Calculated properties

Formula & Space group & Case & Functional & Remark & Result \\
\hline
amorphous In-Zn-O with In:Zn = 1:3 & - & O atom (bonded to 2 In and 2 Zn at 2.04 to 2.23 Å), pristine, quenched model 7 & LAK on r2SCAN geometries & such values missed their lab check; a learned potential made the glass & quadrupole coupling C_Q of ¹⁷O -3.21 MHz \\
monoclinic ZrO2 & - & Ta–La complex (TaZr–LaZr), charge -1, spin 1/2, about C1 symmetry, nucleus: Zr with 7 O at 2.05 to 2.27 Å, 3.41 Å from the atom with the most spin & HSE & - & net spin on the atom (in its Voronoi cell) 0.012 electrons; net s spin on the atom (in its PAW sphere) 0.003 electrons; net d spin on the atom (in its PAW sphere) 0.009 electrons \\
SiO2(101) (α-cristobalite, 4.9 single silanols/nm²) & - & reaction OH* + AcOH → OAc* + H2O (surface group's replacement), in-plane supercell area of 1.63 nm² & RPBE//r2SCAN+rVV10 & not checked against measurements & adsorption energy before reaction (negative if bound) -0.30 eV; reaction energy (from the separated reactants to the separated products) 0.25 eV; reaction energy (from the separated reactants to the adsorbed products, before desorption) 0.14 eV; desorption energy of the gaseous product 0.11 eV \\
O3 adsorption on GaN(10-10) bearing Ga–NH2 and N–H terminations, one per top atom & - & non-dissociative adsorption, θ = 1.01 nm⁻² & HSE06-D3//r2SCAN+rVV10 & not checked against measurements; at best metastable, as a reacted form is lower in r2SCAN+rVV10 & adsorption energy (negative if bound) -0.29 eV \\
interfacial Ta at coincident Cu(001)/TiN(001) & - & 0.83 nm² of interface per solute atom, surface cell ratio 13:9, relative rotation 33.7°, residual TiN strain 1.5% / 1.5% & GGA-PBEsol & the same calculation in r2SCAN missed its lab check; an idealized interface, with no sites tried inside the TiN & Rice-Wang change in the work of separation per solute atom (negative if embrittling) (solute on the TiN fracture surface) 4.61 eV \\
interstitial F at the coincidence interface of NiAl(110) with N-terminated wurtzite AlN(000-1) & - & one solute atom per 0.93 nm², matched at 8:11 surface cells, rotated by 12.4°, AlN strained by 3.7% and -2.7% & GGA-PBEsol & the same calculation in r2SCAN missed its lab check; an idealized interface, with no sites tried inside the AlN; a lower, rearranged form on a fracture surface isn't counted; the conductor would break within itself first & Rice-Wang change in the work of separation per solute atom (negative if embrittling) (solute on the NiAl fracture surface) -1.33 eV \\
dissociation step *cyclo[CH(SiI2)CHCHCHCH] → *C5H5 + *SiI2 on HfSi(210) (Si-terminated, axes b < c < a) & - & - & rev-vdW-DF2 & this method missed its lab check & activation barrier from the adsorbed reactant 0.43 eV \\
uncovered (111) face of iridium & - & surface Ir atom (bonded to 9 Ir, and to Al of the adsorbate; level with the adsorbate-free surface's top heavy atom) beside the adsorbed product of the step AlHMe2 → AlMe2* + H*, areal coverage of 0.98 per square nanometer & r2SCAN+rVV10 & the product may have lower forms & shortest bond length Ir-Ir 2.66 Å; longest bond length Ir-Ir 2.80 Å; bond length Ir-Al (to the adsorbate) 2.46 Å \\
cubic Cu & Fm-3m, No. 225 & decohesion at a (100) layer of palladium atoms substituting for copper, Pd coverage 3.92 atoms nm⁻² or 1 per 4 primitive 1×1 cells, no net cell charge, cleavage through a 1.79 Å interlayer gap & RPBE on rescaled r2SCAN geometries & not checked against measurements & relaxed work of separation (both faces together) 2.47 J/m² \\
TiC & Fm-3m & (210) surface, 15.5 Å slab, with a stepped cut in a cell of 4.33 × 9.68 Å, on one of the slab's two faces, for the C atom 1.01 Å below the outermost atom & r²SCAN & may depend on the slab's thickness & Bader charge -1.76 e; shortest C-Ti distance 1.955 Å \\
F/a-HfO2 at 6.7 F atoms nm⁻² & - & surface F atom (bonded to Hf; accepting an H bond from O; 1.7 Å below the adsorbate-free surface's top heavy atom) beside intact adsorbed H2O2, areal coverage of 0.84 per square nanometer & r2SCAN ΔSCF on r2SCAN+rVV10 geometries & its lab check passed, but had no case like this; one small patch, and a learned potential made the glass; the surface is metastable, as it has a lower form; a bond of the surface opens & core-level F 1s binding energy (from the vacuum level of the adsorbate-free surface, calibrated to one measured line) 690.98 eV \\
a-InGaZnO (In:Ga:Zn = 3:2:1) & - & Ga atom (bonded to 4 O; 3.86 Å from the defect) at an O vacancy holding one H (charge -1; as H on metal; the missing O was bonded to 1 In, 1 Ga and 1 Zn; nearest metals Zn at 1.9 Å, Ga at 1.9 Å, In at 2.2 Å, Ga at 3.2 Å and In at 3.7 Å) & LAK on r2SCAN geometries & such values missed their lab check; a learned potential made the glass; metals trap two of the electrons, and in HSE06 such forms are almost never as stable as charge +1; the sign means little, as η is near 1 & quadrupole coupling C_Q of ⁷¹Ga -12.3 MHz \\
bare Pt(111) & - & ordered monolayer of the sulfonic acid C12H26O3S (R-SO3H → RSO3* + ½ H2, R = dodecyl), 5 molecules per nm², 1 per cell & rev-vdW-DF2 & this kind of calculation missed its lab check; includes a rearrangement of the surface & monolayer thickness (from the uncoated surface's top atom to the molecules', not counting H) 16.0 Å \\
hexagonal SiC & P63mc, No. 186 & 6H, (0001)[1-100] shear, all other stress components relaxed & GGA-PBEsol & the same calculation in r2SCAN missed its lab check & ideal shear strength (first peak of the true stress) 27.4 GPa \\
monoclinic (P21/c) HfO2 with uncompensated vacancies on 3.12% of the O sites & - & clamped to the polar phase's (001) plane at +2% biaxial strain, in its own lowest orientation, Hf32O62 cell & DFT-LDA & not checked against measurements & energy relative to the polar Pca21 film -72.3 meV per formula unit \\
alpha-Al2O3 & R-3c, No. 167 & H–Ca complex (H_i–Ca_Al), charge +2, spin 1, about C1 symmetry, nucleus: Ca with 6 O at 2.08 to 2.42 Å, part of the defect, 4.11 Å from the atom with the most spin & HSE & the isotropic part lacks core polarization & isotropic ⁴³Ca hyperfine coupling a -13.3 MHz; axial ⁴³Ca hyperfine coupling b (A∥ = a + 2b) -1.57 MHz \\
gaseous TiOI & - & name: iodooxotitanium & binary-encounter-Bethe (BEB) theory on G0W0 levels//ωB97X-D3(BJ) & not checked against measurements & electron-impact ionization rate coefficient (Maxwellian electrons, kT = 2 eV) 6.2e-16 m³/s; electron-impact ionization rate coefficient (Maxwellian electrons, kT = 3 eV) 4.3e-15 m³/s; electron-impact ionization rate coefficient (Maxwellian electrons, kT = 5 eV) 2.3e-14 m³/s; electron-impact ionization rate coefficient (Maxwellian electrons, kT = 10 eV) 9.8e-14 m³/s \\
GeS2 in the amorphous state & - & reaction S-S + NH3 → S-NH2 + H-S of one molecule with one S-S bond, at one 2.06 Å bond picked as typical, with the attacked S bonded to 2 S, and the leaving S to 1 S and 1 Ge at an angle of 96° to the bond & PBE0-D3(BJ) on r2SCAN+rVV10 geometries & a learned potential made the glass & computed gap of the cell at Γ (before the molecule comes) 3.29 eV; computed gap of the cell at Γ (with the molecule beside it, before it reacts) 3.17 eV; computed gap of the cell at Γ (at the transition state) 3.25 eV; computed gap of the cell at Γ (in the product) 3.28 eV \\
amorphous Ga-Zn-O with Ga:Zn = 1:1 & - & O atom (bonded to 2 Ga and 2 Zn; to 2 Ga and 1 Zn without the defect; 2.70 Å from the defect) at an O vacancy (charge +2; the missing O was bonded to 2 Ga and 1 Zn; nearest metals Zn at 1.5 Å, Ga at 2.1 Å, Ga at 2.9 Å, Zn at 3.1 Å and Ga at 3.3 Å) & r²SCAN & such values missed their lab check; a learned potential made the glass; includes a lasting rearrangement of the glass & quadrupole coupling C_Q of ¹⁷O -3.47 MHz; field-gradient asymmetry η 0.88 \\
amorphous GeSe2 & - & reaction Se-Se + H2S → Se-SH + H-Se of one molecule with one Se-Se bond, at one 2.34 Å bond picked for a low transition state and for a low product, with the attacked Se bonded to 1 Se and 1 Ge, and the leaving Se to 1 Se and 1 Ge at an angle of 101° to the bond, at the transition state & r2SCAN+rVV10 & a learned potential made the glass; other bonds change too; a higher saddle may lie on the way & imaginary wavenumber with the rest of the glass held still 27 cm-1; distance from the attacked Se to the leaving Se 3.40 Å; distance from the attacked Se to the molecule's S 2.22 Å; distance from the molecule's S to the transferred H 1.36 Å; distance from the leaving Se to the transferred H 4.88 Å \\
zinc-blende ZnS & F-43m, No. 216 & B interstitial defect (B_i) & DD-RSH-CAM & a lower state may be missing; this method missed its lab check & transition level above valence band (+3/+1) 1.85 eV; transition level below conduction band (+3/+1) 2.24 eV; transition level above valence band (+1/0) 2.72 eV; transition level below conduction band (+1/0) 1.38 eV; transition level above valence band (0/-1) 3.37 eV; transition level below conduction band (0/-1) 0.73 eV \\
TaP & I41md & free-standing 0.57 nm thick (001) film, 4 atomic layers, unlike faces with the top one Ta-terminated, with 9 F atoms/nm² adsorbed in an ordered layer on the top face & PBEsol on rescaled r2SCAN geometries & this method missed its lab check on elements' work functions & work function (mean of the top and bottom faces) 5.36 eV \\
the reactant complex of the gas-phase protolysis HfCl4 + CH3C(O)OH → Hf(CH3C(O)O)Cl3 + HCl & - & singlet & ωB97X-D3(BJ) & - & entropy at 298 K and 1 bar relative to the separated reactants -155.0 J/(mol K); total Hirshfeld charge on the first reactant's atoms -0.22 e \\
fourth transition state (TS4) of F⁻ attack on the Si-O bond of the SiO2 model cluster Si(OSiH3)F2-OSiH3 in water & - & 4 further explicit waters, etchant at 1 mol/L, associative path; at this point: Si-O breaks & ωB97M-V/SMD//B3LYP-D4 & - & Si-O Wiberg bond order (bond to the leaving group) 0.14; intrinsic atomic orbital charge on the central Si 1.96 e; intrinsic atomic orbital charge on the leaving O -0.88 e \\